DFT results

Formula  Space group  System  Functional  Remark  Result
a-InGaZnO₄ obtained at a quenching rate of 270 K ps⁻¹  -  In atom (neighbours O at 2.10, 2.13, 2.14, 2.15 and 2.17 Å; nearest metal In at 3.19 Å), pristine, quenched model 1  HSE06 ΔSCF on r²SCAN geometries  not checked against measurements; a learned potential made the glass  In 3d binding energy relative to the average for indium in the defect-free film -0.01 eV
amorphous multicomponent oxide with In, Ga and Zn cations in a mole ratio of 10:1:1  -  In atom (neighbours O at 2.06, 2.08, 2.12 and 2.25 Å; H at 1.81 Å; nearest metal In at 3.14 Å; 1.81 Å from the defect) at an O vacancy holding one H (charge -1; as H on metal; the missing O was bonded to 4 In; nearest metals In at 2.2 Å, In at 2.2 Å, In at 2.2 Å, In at 2.3 Å and In at 3.6 Å)  HSE06 ΔSCF on r²SCAN geometries  not checked against measurements; a learned potential made the glass; it may ionize in a larger cell; metals trap two of the electrons, and in HSE06 such forms are almost never as stable as charge +1; without the cell's charged background, about 0.2 eV higher per unit of positive charge  In 3d binding energy relative to the average for indium in the defect-free film 0.00 eV
amorphous multicomponent oxide with In, Ga and Zn cations in a mole ratio of 3:2:1  -  In atom (neighbours O at 2.14, 2.16, 2.16, 2.18 and 2.24 Å; nearest metal Ga at 3.12 Å; 2.05 Å from the defect) at an O vacancy (charge +2; the missing O was bonded to 2 In and 1 Ga; nearest metals In at 2.0 Å, In at 2.4 Å, Ga at 2.6 Å, Ga at 3.0 Å and Ga at 3.4 Å)  LAK ΔSCF on r²SCAN geometries  not checked against measurements; a learned potential made the glass; without the cell's charged background, about 0.2 eV higher per unit of positive charge  In 3d binding energy relative to the average for indium in the defect-free film 0.41 eV
amorphous InGaO_x (In/Ga = 3/1)  -  In atom (with a share of the trapped electrons; neighbours O at 2.10, 2.24, 2.28, 2.31 and 2.35 Å; nearest metal Ga at 2.83 Å; 1.9 Å from the defect) at an O vacancy (charge 0; the missing O was bonded to 2 In and 2 Ga; nearest metals Ga at 1.8 Å, In at 1.9 Å, Ga at 2.2 Å, In at 2.7 Å and Ga at 3.3 Å)  r²SCAN ΔSCF  not checked against measurements; a learned potential made the glass; it may ionize in a larger cell  In 3d binding energy relative to the average for indium in the defect-free film -0.43 eV
bixbyite In₂O₃  Ia-3  Ir atom occupying an In lattice site, charge 0, on the In site with 6 O at 2.18 Å, atom: In with 6 O at 2.14 to 2.22 Å, 3.3 Å from the defect  HSE06 ΔSCF on r²SCAN geometries  such values missed their lab check, which had only other elements  In 3d BE shift referenced to the same crystallographic site in the pristine host -0.11 eV; In 3d binding energy minus its site-averaged value in the defect-free lattice -0.10 eV
amorphous multicomponent oxide with In, Ga and Zn cations in a mole ratio of 2:1:1  -  In atom (with a share of the trapped electrons; neighbours O at 2.16, 2.18, 2.22 and 2.26 Å; nearest metal In at 2.80 Å; 3.87 Å from the defect) at interstitial H (charge -1; as a hydroxyl; nearest metals In at 2.6 Å, In at 2.7 Å, Zn at 2.8 Å, Ga at 2.8 Å and Zn at 3.2 Å)  LAK ΔSCF on r²SCAN geometries  not checked against measurements; a learned potential made the glass; it may ionize in a larger cell; metals trap two of the electrons, and in HSE06 such forms are almost never as stable as charge +1; without the cell's charged background, about 0.2 eV higher per unit of positive charge  In 3d binding energy relative to the average for indium in the defect-free film -0.74 eV
amorphous multicomponent oxide with In, Ga and Zn cations in a mole ratio of 3:1:2  -  In atom (neighbours O at 2.08, 2.16, 2.16 and 2.29 Å; H at 1.79 Å; nearest metal In at 2.99 Å; 1.79 Å from the defect) at interstitial H (charge -1; as H on metal; nearest metals In at 1.8 Å, In at 2.1 Å, Zn at 2.6 Å, Ga at 3.1 Å and In at 3.2 Å)  HSE06 ΔSCF on r²SCAN geometries  not checked against measurements; a learned potential made the glass; usually not the lowest form at this charge; without the cell's charged background, about 0.2 eV higher per unit of positive charge  In 3d binding energy relative to the average for indium in the defect-free film 0.07 eV
amorphous InZnO_x (In/Zn = 1/1)  -  In atom (with a share of the trapped electrons; neighbours O at 2.04, 2.42 and 2.43 Å; H at 2.35 Å; nearest metal In at 2.82 Å; 2.22 Å from the defect) at an O vacancy holding one H (charge -1; as H on metal; the missing O was bonded to 1 In and 3 Zn; nearest metals Zn at 1.8 Å, Zn at 2.1 Å, In at 2.2 Å, Zn at 2.4 Å and Zn at 3.3 Å)  LAK ΔSCF on r²SCAN geometries  not checked against measurements; a learned potential made the glass; it may ionize in a larger cell; metals trap two of the electrons, and in HSE06 such forms are almost never as stable as charge +1; without the cell's charged background, about 0.2 eV higher per unit of positive charge  In 3d binding energy relative to the average for indium in the defect-free film -0.07 eV
amorphous Al2O3 on amorphous InGaZnO4  -  In atom (bonded to 4 O at 2.08 to 2.29 Å and 1 In at 3.00 Å; 2.0 Å from the defect's centre; 6.0 Å into the amorphous InGaZnO4 from the interface) at an O vacancy (charge 0; 6.4 Å into the amorphous InGaZnO4 from the interface) in a stack  PBEsol ΔSCF on HSE06 geometries  atoms' shifts narrowly missed their lab check; one small model of the interface  core-level shift (CLS) of In 3d from its mean binding energy inside the pristine (defect-free) amorphous InGaZnO₄ -0.25 eV; initial-state contribution to the In 3d core-level shift relative to the mean line position inside defect-free amorphous InGaZnO₄ 0.34 eV; final-state relaxation component of the indium 3d photoemission shift from the average line inside the amorphous InGaZnO₄ before the defect is introduced -0.59 eV
amorphous InZnO_x (In/Zn = 2/1)  -  In atom (with a share of the trapped electrons; neighbours O at 2.16, 2.16 and 2.18 Å; nearest metal Zn at 2.70 Å; 1.69 Å from the defect) at an O vacancy (charge 0; the missing O was bonded to 2 In and 2 Zn; nearest metals In at 1.7 Å, Zn at 2.2 Å, In at 2.4 Å, Zn at 2.6 Å and Zn at 3.3 Å)  LAK ΔSCF on r²SCAN geometries  not checked against measurements; a learned potential made the glass  In 3d binding energy relative to the average for indium in the defect-free film -0.14 eV
amorphous multicomponent oxide with In, Ga and Zn cations in a mole ratio of 2:2:1  -  In atom (neighbours O at 2.01, 2.07, 2.12, 2.19 and 2.32 Å; nearest metal In at 3.19 Å), pristine, quenched model 7  HSE06 ΔSCF on r²SCAN geometries  not checked against measurements; a learned potential made the glass  In 3d binding energy relative to the average for indium in the defect-free film 0.21 eV
amorphous In-Ga-Zn oxide (In:Ga:Zn = 2:3:1)  -  In atom (neighbours O at 2.09, 2.14, 2.14, 2.24, 2.30 and 2.41 Å; nearest metal Ga at 3.12 Å), defect-free, quenched sample 2  LAK ΔSCF on r²SCAN geometries  not checked against measurements; a learned potential made the glass  In 3d binding energy relative to the average for indium in the defect-free film -0.07 eV